Relaxed structures from a DFT study of these cases:
- an O vacancy with added F near the interface of orthorhombic Hf0.5Zr0.5O2(100) on amorphous Al2O3
- an O vacancy near the interface of orthorhombic Hf0.5Zr0.5O2(100) on amorphous Al2O3

They can include metastable forms and reference structures, such as a clean host or a free molecule. Learned potentials proposed many of the starting structures, and made any amorphous part.

A periodic cell (Al54FHf25O180Zr25, net moment 1 μB), relaxed in HSE06:
285
Lattice="11.3069 0 0 0.0483 11.343 0 0 0 24.4208" pbc="T T T"
O 6.213 1.602 0.101
O 7.117 3.976 0.069
O 3.621 8.179 0.113
O 7.531 8.683 0.1
O 4.493 10.773 0.092
O 1.396 3.4 0.18
O 4.704 4.499 0.229
O 8.634 6.114 0.171
O 10.077 10.077 0.383
O 8.96 2.189 0.466
O 11.141 6.468 0.51
O 1.821 10.999 0.505
Zr 6.415 11.12 0.954
Zr 1.924 1.645 1.141
Zr 4.153 6.389 1.056
Zr 8.874 4.26 1.156
Zr 11.108 8.321 1.232
Hf 1.082 5.076 1.422
Hf 9.874 0.625 1.547
Hf 5.547 3.052 1.466
Hf 7.559 7.222 1.504
Hf 3.256 9.738 1.464
O 3.788 1.838 1.802
O 8.164 10.968 1.953
O 10.657 4.054 2.071
O 1.546 8.62 2.067
O 5.935 6.192 2.233
O 9.456 7.935 2.414
O 0.423 1.152 2.483
O 2.805 5.654 2.517
O 5.095 10.229 2.465
O 7.317 3.424 2.561
O 6.063 1.229 2.701
O 3.865 8.015 2.732
O 1.632 3.415 2.793
O 8.374 5.682 2.795
O 10.563 10.304 2.86
O 0.389 6.432 3.083
O 7.109 8.562 3.095
O 2.659 10.966 3.106
O 9.406 1.792 3.192
O 4.891 3.965 3.212
Zr 4.363 0.642 3.729
Zr 8.807 9.666 3.706
Zr 11.16 2.9 3.781
Zr 2.126 7.438 3.785
Zr 6.599 5.141 3.865
Hf 7.571 1.857 4.072
Hf 3.086 4.092 4.117
Hf 9.896 6.38 4.074
Hf 5.341 8.66 4.092
Hf 0.816 10.907 4.094
O 3.211 2.033 4.63
O 0.974 8.874 4.643
O 7.748 11.132 4.62
O 10.039 4.356 4.661
O 5.469 6.63 4.701
O 0.171 1.292 5.114
O 2.431 5.836 5.11
O 9.237 8.114 5.081
O 4.712 10.402 5.118
O 6.958 3.547 5.174
O 5.829 1.308 5.362
O 1.342 3.551 5.416
O 8.119 5.842 5.38
O 3.576 8.133 5.38
O 10.405 10.379 5.425
O 8.874 2.05 5.803
O 4.371 4.314 5.835
O 11.155 6.589 5.797
O 6.652 8.873 5.79
O 2.116 11.102 5.824
Zr 1.989 1.79 6.416
Zr 8.767 4.096 6.407
Zr 4.242 6.375 6.408
Zr 11.029 8.64 6.391
Zr 6.536 10.915 6.39
Hf 10.008 0.631 6.704
Hf 5.508 2.877 6.745
Hf 0.978 5.153 6.718
Hf 7.778 7.438 6.715
Hf 3.268 9.705 6.75
O 3.811 1.738 7.317
O 10.598 4.012 7.3
O 6.094 6.291 7.252
O 1.546 8.594 7.298
O 8.354 10.827 7.277
O 0.479 1.126 7.715
O 7.276 3.437 7.736
O 2.739 5.687 7.686
O 9.549 7.963 7.754
O 5.069 10.199 7.793
O 6.207 1.154 8.002
O 8.466 5.69 7.991
O 3.907 7.962 8.005
O 10.677 10.213 8.013
O 1.632 3.4 8.061
O 9.437 1.813 8.442
O 0.394 6.299 8.449
O 7.189 8.547 8.449
O 4.926 4.005 8.489
O 2.705 10.803 8.503
Zr 11.131 2.877 9.04
Zr 6.647 5.181 9.006
Zr 2.136 7.366 8.999
Zr 4.467 0.541 9.077
Zr 8.892 9.722 9.051
Hf 0.849 10.806 9.288
Hf 7.648 1.883 9.38
Hf 3.136 3.957 9.381
Hf 9.9 6.403 9.357
Hf 5.394 8.605 9.399
O 5.406 6.557 9.837
O 0.953 8.794 9.926
O 7.872 11.226 9.937
O 3.228 1.949 9.979
O 10.114 4.388 10.008
O 2.48 5.702 10.224
O 0.216 1.196 10.27
O 7.106 3.625 10.298
O 9.303 8.133 10.418
O 8.093 5.904 10.551
O 4.617 10.318 10.597
O 10.357 10.428 10.625
O 5.779 1.424 10.687
O 1.319 3.474 10.725
O 3.513 8.029 10.663
O 6.759 8.907 11.004
O 8.937 2.054 11.156
O 11.135 6.624 11.185
O 2.042 10.894 11.232
O 4.384 4.216 11.252
Zr 1.868 1.559 11.509
Zr 6.546 10.896 11.542
Zr 8.635 4.159 11.644
Zr 4.112 6.252 11.62
Zr 11.056 8.759 11.644
Hf 0.798 5.051 11.882
Hf 7.86 7.418 11.957
Hf 3.305 9.515 12.063
Hf 10.011 0.604 12.158
Hf 5.296 2.673 12.266
O 5.912 6.784 12.359
O 10.452 4.14 12.669
O 2.354 5.94 12.722
O 8.467 10.691 12.693
O 3.373 1.953 12.792
O 1.504 8.524 12.804
O 0.384 1.651 12.919
O 7.093 3.339 12.956
O 8.304 5.704 13.109
O 9.638 8.088 13.121
F 5.223 9.766 13.114
O 11.141 10.347 13.116
O 6.002 0.839 13.196
O 3.852 7.708 13.427
O 7.326 8.27 13.821
O 9.437 1.961 13.912
Al 10.964 2.98 13.943
O 1.351 3.897 13.906
O 2.938 10.374 13.928
Al 5.63 7.64 13.953
Al 2.128 7.152 14.055
Al 8.636 9.513 14.056
Al 2.84 2.888 14.199
O 4.383 3.752 14.178
Al 1.216 9.907 14.199
Al 7.925 2.701 14.352
O 0.305 6.399 14.499
Al 10.147 7.356 14.727
Al 6.345 0.315 14.831
Al 7.697 5.686 14.757
O 5.928 6.013 14.831
Al 4.448 5.118 15.235
Al 4.102 9.874 15.183
O 7.723 10.53 15.249
O 1.653 8.428 15.301
O 8.11 4.097 15.428
Al 0.95 4.97 15.408
O 2.757 5.809 15.356
O 10.02 9.052 15.383
O 6.975 1.789 15.47
O 5.234 8.495 15.496
O 2.247 2.121 15.563
O 10.805 3.86 15.601
O 0.788 10.958 15.644
O 8.895 6.599 15.731
O 5.017 11.274 15.817
Al 1.598 0.921 16.542
Al 10.986 9.968 16.573
Al 9.379 3.94 16.686
O 3.187 9.931 16.675
Al 8.175 10.291 16.94
O 4.419 4.872 16.986
Al 6.101 8.141 17.027
Al 2.161 8.608 17.003
Al 7.316 1.979 17.167
O 1.157 5.239 17.231
O 9.061 2.292 17.319
O 7.835 8.614 17.32
O 6.625 6.451 17.443
O 9.773 10.882 17.413
Al 2.907 5.652 17.511
Al 4.314 11.039 17.545
O 7.257 0.285 17.73
Al 8.543 6.866 17.669
O 0.407 1.334 17.796
O 3.092 7.371 17.79
O 0.664 9.159 17.809
O 2.775 0.706 17.861
O 6.434 3.218 17.863
Al 5.925 4.846 17.926
O 5.347 9.434 17.943
O 8.99 5.068 17.986
Al 10.042 1.133 18.304
O 10.305 7.148 18.273
Al 0.2 5.862 18.598
O 5.046 0.328 19.028
Al 1.613 1.098 19.191
O 3.093 5.35 19.328
Al 11.319 8.338 19.314
Al 6.874 0.129 19.449
O 1.204 7.016 19.477
Al 5.004 9.219 19.631
O 5.843 4.927 19.689
O 7.974 6.801 19.725
O 10.199 2.156 19.805
O 1.67 2.855 19.756
O 10.849 4.757 19.791
Al 3.049 7.247 19.78
O 8.83 0.217 19.909
O 4.994 7.48 19.873
O 3.222 9.205 19.852
Al 9.038 5.151 19.963
O 0.518 11.184 19.996
O 9.808 8.912 20.145
O 8.104 3.723 20.322
Al 3.049 3.884 20.266
O 6.829 1.634 20.369
O 4.444 2.835 20.366
Al 0.087 3.23 20.434
Al 6.302 6.45 20.35
O 6.421 10.045 20.36
O 2.737 0.545 20.514
Al 4.409 1.084 20.472
Al 6.27 3.378 20.512
Al 8.604 2.013 20.636
Al 10.245 10.592 20.667
Al 2.045 10.238 20.756
O 0.806 8.942 20.974
Al 8.897 7.7 21.157
O 9.314 6 21.576
O 3.027 7.18 21.806
O 4.981 0.298 21.974
O 2.508 4.304 21.95
O 7.731 8.715 22.037
O 0.221 2.776 22.137
O 6.412 6.257 22.086
Al 6.307 10.31 22.117
O 6.248 3.518 22.312
O 8.746 2.068 22.4
O 0.464 6.36 22.445
Al 0.263 8.116 22.416
O 2.775 10.097 22.421
O 10.268 10.578 22.414
O 5.289 8.895 22.545
Al 2.123 5.911 22.656
Al 3.588 8.557 22.809
Al 1.792 2.99 22.934
O 9.859 7.994 22.896
Al 3.624 0.137 23.126
Al 6.586 7.787 23.114
Al 10.057 6.006 23.303
O 2.732 1.609 23.394
Al 7.326 2.5 23.431
Al 10.188 2.478 23.422
Al 6.061 4.986 23.421
Al 8.835 9.585 23.414
O 7.419 10.873 23.393
O 10.036 4.231 23.784
O 0.805 8.947 23.832
Al 0.234 10.683 23.824
O 11.133 1.099 24.234
O 5.926 6.692 24.339
O 2.427 5.838 24.378

A periodic cell (Al54FHf25O180Zr25, charge -1), relaxed in HSE06:
285
Lattice="11.3069 0 0 0.0483 11.343 0 0 0 24.4208" pbc="T T T"
O 6.201 1.601 0.092
O 7.107 3.97 0.064
O 3.612 8.168 0.114
O 7.543 8.66 0.094
O 4.478 10.77 0.088
O 1.377 3.39 0.166
O 4.695 4.496 0.221
O 8.629 6.101 0.171
O 10.074 10.062 0.386
O 8.952 2.186 0.472
O 11.134 6.454 0.507
O 1.81 10.993 0.492
Zr 6.402 11.123 0.953
Zr 1.908 1.637 1.132
Zr 4.144 6.386 1.054
Zr 8.862 4.254 1.155
Zr 11.099 8.305 1.231
Hf 1.075 5.067 1.417
Hf 9.859 0.619 1.542
Hf 5.535 3.051 1.458
Hf 7.553 7.216 1.503
Hf 3.245 9.734 1.457
O 3.775 1.842 1.782
O 8.149 10.963 1.943
O 10.646 4.056 2.062
O 1.531 8.627 2.068
O 5.919 6.2 2.232
O 9.445 7.93 2.416
O 5.083 10.226 2.448
O 0.406 1.154 2.471
O 2.791 5.66 2.519
O 7.299 3.427 2.557
O 6.046 1.232 2.691
O 3.849 8.018 2.727
O 1.617 3.419 2.781
O 8.358 5.68 2.794
O 10.54 10.308 2.861
O 0.373 6.436 3.078
O 7.098 8.563 3.084
O 2.639 10.981 3.078
O 9.388 1.795 3.183
O 4.873 3.971 3.199
Zr 4.337 0.656 3.715
Zr 8.789 9.668 3.707
Zr 11.138 2.909 3.772
Zr 2.107 7.447 3.786
Zr 6.58 5.148 3.863
Hf 7.555 1.865 4.066
Hf 3.068 4.106 4.112
Hf 9.881 6.386 4.076
Hf 5.329 8.666 4.078
Hf 0.797 10.915 4.083
O 3.184 2.05 4.601
O 10.009 4.361 4.645
O 0.958 8.882 4.641
O 7.735 11.143 4.6
O 5.453 6.636 4.699
O 0.144 1.302 5.091
O 2.408 5.849 5.12
O 9.219 8.122 5.082
O 4.69 10.409 5.07
O 6.935 3.558 5.167
O 5.809 1.321 5.348
O 1.315 3.569 5.4
O 8.097 5.854 5.378
O 3.561 8.14 5.367
O 10.387 10.386 5.426
O 8.844 2.062 5.796
O 4.355 4.335 5.819
O 11.132 6.597 5.796
O 6.639 8.881 5.777
O 2.101 11.124 5.779
Zr 1.943 1.807 6.394
Zr 8.737 4.109 6.409
Zr 4.228 6.389 6.407
Zr 11.003 8.653 6.403
Zr 6.509 10.927 6.374
Hf 9.964 0.638 6.703
Hf 5.496 2.901 6.733
Hf 0.962 5.167 6.728
Hf 7.765 7.449 6.72
Hf 3.246 9.727 6.716
O 3.776 1.768 7.253
O 10.568 4.022 7.276
O 6.073 6.312 7.261
O 1.524 8.614 7.292
O 8.316 10.845 7.273
O 0.433 1.153 7.678
O 7.255 3.454 7.734
O 2.731 5.699 7.707
O 5.034 10.245 7.696
O 9.532 7.975 7.758
O 6.145 1.188 8.003
O 1.595 3.433 8.046
O 8.442 5.708 7.989
O 3.888 7.986 7.984
O 10.64 10.239 8.021
O 0.373 6.322 8.447
O 2.654 10.875 8.418
O 9.384 1.789 8.457
O 4.899 4.015 8.469
O 7.185 8.558 8.452
Zr 4.383 0.622 9.004
Zr 11.09 2.898 9.028
Zr 6.638 5.155 9.015
Zr 2.118 7.41 9.01
Zr 8.851 9.759 9.086
Hf 0.823 10.857 9.277
Hf 7.608 1.812 9.442
Hf 3.102 4.035 9.371
Hf 9.877 6.422 9.365
Hf 5.392 8.586 9.364
O 5.4 6.545 9.831
O 3.169 2.007 9.89
O 0.949 8.845 9.931
O 7.654 11.136 9.913
O 10.048 4.388 9.965
O 0.219 1.249 10.215
O 2.432 5.767 10.249
O 7.05 3.588 10.328
O 4.645 10.326 10.269
O 9.275 8.153 10.429
O 8.072 5.897 10.557
O 3.549 8.062 10.625
O 10.314 10.472 10.645
O 5.675 1.382 10.687
O 1.296 3.541 10.717
O 6.65 8.855 11.095
O 2.086 11.002 11.129
O 8.901 2.007 11.158
O 4.345 4.259 11.21
O 11.128 6.639 11.182
Zr 1.828 1.634 11.493
Zr 4.15 6.312 11.616
Zr 8.639 4.158 11.652
Zr 11.07 8.784 11.671
Zr 6.309 10.856 11.731
Hf 0.845 5.115 11.911
Hf 3.397 9.664 11.914
Hf 7.852 7.418 11.974
Hf 9.931 0.573 12.249
Hf 5.317 2.724 12.222
O 5.955 6.669 12.411
O 10.484 4.142 12.62
O 3.37 2 12.725
O 2.433 5.961 12.755
O 1.497 8.515 12.828
O 8.438 10.658 12.793
O 0.357 1.651 12.912
O 7.095 3.435 12.954
O 8.392 5.709 13.108
O 9.652 8.102 13.134
O 11.19 10.369 13.11
O 6.093 1.031 13.229
O 3.95 7.802 13.385
O 9.406 1.991 13.89
Al 10.956 2.997 13.915
O 1.376 3.89 13.898
O 7.354 8.175 13.887
F 5.697 10.095 13.896
O 3.031 10.36 13.894
Al 2.195 7.209 14.034
Al 5.656 7.562 14.019
Al 8.63 9.468 14.13
Al 2.868 2.876 14.174
O 4.406 3.738 14.161
Al 1.307 9.893 14.17
Al 7.854 2.667 14.332
O 0.338 6.38 14.46
Al 7.735 5.664 14.735
Al 10.181 7.331 14.715
Al 6.359 0.234 14.82
O 5.965 5.947 14.861
Al 4.477 5.075 15.247
Al 4.241 9.896 15.15
O 1.682 8.412 15.309
O 7.805 10.516 15.337
O 8.099 4.069 15.41
Al 0.981 4.972 15.389
O 2.801 5.806 15.371
O 10.054 9.009 15.412
O 7.005 1.723 15.495
O 2.317 2.086 15.541
O 10.817 3.871 15.571
O 5.217 8.374 15.578
O 0.836 10.933 15.634
O 8.941 6.554 15.735
O 5.074 11.316 15.929
Al 1.681 0.88 16.518
Al 9.38 3.946 16.642
O 3.247 9.924 16.634
Al 11.043 9.933 16.568
O 4.445 4.83 16.998
Al 2.228 8.606 16.987
Al 8.23 10.267 17.01
Al 6.129 8.105 17.07
Al 7.344 1.936 17.174
O 1.178 5.221 17.22
O 9.098 2.288 17.263
O 7.873 8.582 17.362
Al 2.932 5.637 17.492
O 6.659 6.417 17.467
O 9.849 10.862 17.458
Al 4.355 11.016 17.558
Al 8.574 6.836 17.662
O 7.343 0.269 17.811
O 0.483 1.356 17.755
O 3.108 7.351 17.809
O 0.719 9.129 17.812
O 2.808 0.665 17.879
O 6.478 3.182 17.89
Al 5.959 4.81 17.925
O 9.003 5.038 17.982
O 5.381 9.407 17.975
Al 10.125 1.172 18.191
O 10.331 7.115 18.275
Al 0.222 5.825 18.597
O 5.072 0.299 19.049
Al 1.643 1.068 19.185
O 3.102 5.32 19.319
Al 0.041 8.308 19.309
Al 6.895 0.091 19.507
O 1.214 6.974 19.497
Al 5.006 9.191 19.648
O 5.864 4.904 19.688
O 7.991 6.771 19.735
O 10.185 2.07 19.764
O 1.667 2.819 19.763
O 10.854 4.702 19.774
Al 3.058 7.216 19.774
O 5 7.451 19.884
O 3.229 9.177 19.861
Al 9.046 5.114 19.958
O 0.53 11.163 19.989
O 8.753 0.137 20.085
O 9.835 8.877 20.145
O 8.128 3.676 20.324
Al 3.042 3.86 20.262
Al 6.317 6.427 20.347
O 6.803 1.616 20.401
O 4.442 2.821 20.364
Al 0.066 3.166 20.408
O 6.401 10.008 20.396
O 2.755 0.522 20.523
Al 4.431 1.07 20.477
Al 6.28 3.357 20.504
Al 8.594 1.944 20.648
Al 10.246 10.567 20.67
Al 2.053 10.217 20.753
O 0.825 8.917 20.976
Al 8.911 7.672 21.151
O 9.332 5.97 21.571
O 3.042 7.154 21.813
O 2.497 4.283 21.946
O 4.98 0.292 21.994
O 7.749 8.688 22.038
O 0.195 2.746 22.121
O 6.423 6.243 22.085
Al 6.297 10.302 22.139
O 6.242 3.517 22.306
O 8.737 2.055 22.41
O 0.47 6.347 22.448
Al 0.268 8.104 22.418
O 2.777 10.074 22.423
O 10.297 10.541 22.42
O 5.296 8.878 22.566
Al 2.125 5.892 22.653
Al 3.594 8.537 22.808
Al 1.767 2.973 22.919
O 9.867 7.967 22.903
Al 3.608 0.127 23.119
Al 6.599 7.769 23.111
Al 10.061 5.992 23.299
O 2.71 1.596 23.385
Al 7.311 2.498 23.42
Al 10.174 2.467 23.425
Al 6.054 4.981 23.415
Al 8.839 9.563 23.41
O 7.419 10.854 23.405
O 10.032 4.219 23.783
O 0.806 8.928 23.842
Al 0.233 10.666 23.828
O 11.118 1.087 24.232
O 5.92 6.683 24.335
O 2.422 5.823 24.378

A periodic cell (Al54FHf25O180Zr25, charge -1), relaxed in HSE06:
285
Lattice="11.3069 0 0 0.0483 11.343 0 0 0 24.4208" pbc="T T T"
O 6.203 1.603 0.1
O 7.11 3.977 0.071
O 3.613 8.176 0.114
O 7.535 8.668 0.092
O 4.485 10.769 0.089
O 1.387 3.398 0.174
O 4.696 4.497 0.226
O 8.629 6.109 0.169
O 10.07 10.072 0.383
O 8.945 2.186 0.461
O 11.134 6.465 0.504
O 1.816 11 0.495
Zr 6.401 11.128 0.967
Zr 1.914 1.645 1.142
Zr 4.146 6.389 1.062
Zr 8.867 4.259 1.162
Zr 11.099 8.314 1.238
Hf 1.077 5.073 1.424
Hf 5.54 3.054 1.468
Hf 7.555 7.221 1.509
Hf 3.248 9.738 1.467
Hf 9.861 0.623 1.551
O 3.779 1.838 1.79
O 8.152 10.965 1.955
O 10.652 4.05 2.064
O 1.535 8.628 2.069
O 5.932 6.185 2.226
O 9.447 7.936 2.413
O 0.412 1.149 2.476
O 2.796 5.654 2.514
O 5.084 10.23 2.457
O 7.31 3.423 2.562
O 6.053 1.228 2.701
O 3.855 8.018 2.73
O 1.624 3.411 2.786
O 8.369 5.68 2.79
O 10.548 10.306 2.861
O 0.38 6.438 3.072
O 7.099 8.564 3.089
O 2.642 10.971 3.098
O 9.393 1.791 3.188
O 4.881 3.964 3.207
Zr 4.349 0.645 3.735
Zr 8.798 9.665 3.719
Zr 11.156 2.89 3.788
Zr 2.111 7.451 3.796
Zr 6.594 5.135 3.868
Hf 7.564 1.853 4.086
Hf 3.076 4.093 4.12
Hf 9.896 6.37 4.082
Hf 5.334 8.662 4.097
Hf 0.8 10.907 4.101
O 3.195 2.032 4.622
O 7.731 11.127 4.634
O 10.04 4.346 4.655
O 5.468 6.634 4.69
O 0.959 8.883 4.654
O 0.152 1.288 5.109
O 2.417 5.841 5.101
O 9.221 8.104 5.075
O 4.695 10.403 5.098
O 6.944 3.542 5.171
O 5.808 1.311 5.36
O 1.336 3.551 5.413
O 8.123 5.814 5.363
O 3.563 8.133 5.371
O 10.357 10.377 5.423
O 8.852 2.029 5.808
O 4.349 4.31 5.827
O 11.142 6.592 5.795
O 6.645 8.876 5.791
O 2.099 11.114 5.816
Zr 1.976 1.796 6.428
Zr 8.766 4.075 6.424
Zr 4.234 6.377 6.409
Zr 10.977 8.659 6.434
Zr 6.505 10.922 6.396
Hf 9.983 0.603 6.749
Hf 0.969 5.162 6.718
Hf 7.772 7.4 6.688
Hf 3.219 9.704 6.743
Hf 5.5 2.889 6.753
O 6.087 6.214 7.202
O 3.805 1.735 7.32
O 10.605 4.016 7.291
O 1.517 8.61 7.306
O 8.279 10.842 7.366
O 0.458 1.127 7.693
O 7.267 3.446 7.731
O 2.735 5.691 7.672
O 9.507 7.957 7.749
O 5.003 10.2 7.737
O 6.211 1.184 7.997
O 8.474 5.676 7.979
O 3.91 7.967 7.992
O 10.616 10.216 8.008
O 1.633 3.396 8.064
O 9.426 1.863 8.427
O 0.4 6.316 8.432
O 7.131 8.361 8.421
O 4.921 4.003 8.493
O 2.697 10.8 8.518
Zr 6.637 5.22 9.002
Zr 2.154 7.362 8.998
Zr 4.505 0.514 9.072
Zr 11.122 2.887 9.052
Zr 8.562 9.697 9.154
Hf 9.906 6.44 9.342
Hf 0.797 10.756 9.261
Hf 7.653 1.929 9.398
Hf 3.139 3.931 9.39
Hf 5.39 8.713 9.39
O 5.405 6.568 9.839
O 0.98 8.77 9.926
O 3.273 1.935 9.999
O 10.152 4.439 9.998
O 0.232 1.185 10.219
O 2.496 5.697 10.22
O 8.149 0.087 10.26
O 7.117 3.656 10.288
O 9.341 8.137 10.434
O 8.107 5.932 10.545
O 5.825 1.416 10.648
O 1.334 3.46 10.718
O 3.525 8.046 10.659
O 4.607 10.354 10.676
O 10.445 10.403 10.663
O 6.934 8.949 10.947
O 9.053 2.215 11.151
O 11.163 6.631 11.178
O 4.403 4.222 11.255
O 2.032 10.867 11.264
Zr 1.853 1.522 11.496
Zr 6.594 10.899 11.476
Zr 8.666 4.194 11.635
Zr 4.143 6.271 11.6
Zr 11.088 8.758 11.653
Hf 0.821 5.056 11.857
Hf 7.917 7.425 11.97
Hf 9.953 0.575 12.059
Hf 3.312 9.51 12.082
Hf 5.284 2.664 12.248
O 5.935 6.874 12.327
O 10.474 4.198 12.677
O 2.371 5.938 12.72
O 8.462 10.685 12.736
O 3.362 1.951 12.782
O 1.515 8.522 12.832
O 0.345 1.653 12.861
O 7.07 3.343 12.934
O 8.307 5.71 13.121
O 9.671 8.084 13.143
F 5.28 9.702 13.104
O 11.13 10.352 13.146
O 5.992 0.814 13.162
O 3.858 7.703 13.437
O 9.413 1.998 13.905
Al 10.944 2.978 13.904
O 1.354 3.881 13.912
Al 5.646 7.684 13.935
O 7.37 8.253 13.859
O 2.959 10.374 13.945
Al 2.137 7.149 14.057
Al 8.668 9.515 14.08
Al 2.845 2.886 14.188
O 4.391 3.747 14.168
Al 1.219 9.914 14.198
Al 7.905 2.726 14.337
O 0.324 6.404 14.523
Al 10.166 7.355 14.744
Al 6.355 0.304 14.803
Al 7.691 5.716 14.76
O 5.922 6.033 14.802
Al 4.458 5.122 15.215
Al 4.107 9.87 15.201
O 1.668 8.432 15.313
O 7.733 10.531 15.265
O 6.965 1.787 15.45
O 8.074 4.116 15.43
Al 0.947 4.954 15.401
O 2.765 5.8 15.365
O 10.028 9.046 15.417
O 5.247 8.502 15.501
O 2.288 2.114 15.566
O 10.793 3.865 15.589
O 8.914 6.592 15.746
O 0.807 10.958 15.66
O 5.034 11.27 15.816
Al 1.62 0.925 16.539
Al 11.002 9.97 16.586
Al 9.366 3.955 16.662
O 3.201 9.929 16.696
Al 8.189 10.293 16.949
O 4.439 4.874 16.971
Al 6.118 8.145 17.024
Al 2.17 8.607 17.01
Al 7.316 1.974 17.146
O 1.163 5.222 17.23
O 9.062 2.3 17.292
O 7.85 8.616 17.333
O 6.637 6.45 17.432
O 9.789 10.892 17.426
Al 2.916 5.645 17.484
Al 4.332 11.044 17.546
O 7.274 0.289 17.74
Al 8.553 6.863 17.669
O 0.427 1.349 17.789
O 3.093 7.362 17.791
O 0.673 9.154 17.823
O 2.789 0.707 17.865
O 6.439 3.208 17.861
Al 5.94 4.84 17.914
O 5.362 9.432 17.948
O 8.983 5.061 17.988
Al 10.06 1.161 18.263
O 10.314 7.134 18.28
Al 0.212 5.846 18.597
O 5.056 0.333 19.026
Al 1.623 1.09 19.191
O 3.099 5.338 19.313
Al 11.326 8.324 19.32
Al 6.881 0.124 19.459
O 1.21 7.001 19.483
Al 5.005 9.209 19.632
O 5.855 4.923 19.679
O 7.976 6.798 19.723
O 10.19 2.135 19.791
O 1.667 2.844 19.761
O 10.849 4.74 19.785
Al 3.053 7.232 19.772
O 3.224 9.194 19.85
O 4.996 7.47 19.87
O 8.8 0.197 19.954
Al 9.039 5.142 19.957
O 0.522 11.18 19.997
O 9.814 8.905 20.143
O 8.109 3.712 20.321
Al 3.044 3.88 20.262
Al 6.307 6.444 20.348
O 6.816 1.632 20.377
O 4.442 2.836 20.368
Al 0.078 3.211 20.427
O 6.408 10.042 20.366
O 2.747 0.535 20.511
Al 4.419 1.083 20.474
Al 6.271 3.377 20.513
Al 8.596 1.994 20.639
Al 10.241 10.589 20.665
Al 2.048 10.23 20.754
O 0.811 8.932 20.974
Al 8.899 7.695 21.157
O 9.317 5.992 21.57
O 3.032 7.171 21.806
O 2.499 4.3 21.945
O 4.977 0.297 21.98
O 7.731 8.71 22.031
O 0.21 2.767 22.132
O 6.415 6.251 22.083
Al 6.301 10.308 22.124
O 6.248 3.519 22.313
O 8.741 2.063 22.4
O 0.463 6.358 22.442
Al 0.261 8.114 22.419
O 2.776 10.088 22.418
O 10.273 10.569 22.413
O 5.289 8.888 22.546
Al 2.12 5.908 22.656
Al 3.589 8.549 22.811
Al 1.782 2.987 22.93
O 9.855 7.988 22.89
Al 3.615 0.133 23.126
Al 6.589 7.781 23.113
Al 10.054 6 23.304
O 2.723 1.607 23.384
Al 7.327 2.499 23.439
Al 10.179 2.474 23.424
Al 6.055 4.985 23.424
Al 8.83 9.58 23.415
O 7.416 10.867 23.397
O 10.029 4.226 23.781
O 0.799 8.943 23.835
Al 0.229 10.68 23.829
O 11.12 1.097 24.235
O 5.915 6.69 24.333
O 2.421 5.834 24.376
